First-principles data

r2SCAN run on cubic boron monoarsenide, Ge on the B site, in the q = +1 charge state finished: Ge displacement from the ideal lattice site = 0.00 Å